Calculated properties

RuPd$_{3}$Si$_{4}$ in Pm was studied in vdW-DF-cx, where its mean density of states in a window of roughly ±0.4 eV centred on E$_{F}$ equals 0.276 states/eV per atom.